Simulation summary

anatase TiO2 (I41/amd), Fe on Ti's site, in its lowest form at each charge / HSE (remark: an unsure charge correction; the supercell may bias an open shell's anisotropy; not checked against measurements) / CTL (-1/-2) referenced to the valence band edge, cell volume changed hydrostatically by +1.5% 3.613 eV / defect level E(-1/-2) − Ev, (001) biaxial strain of +2% 3.439 eV / ε(-1/-2) − E_VBM under [100] uniaxial stress at +1% strain 3.640 eV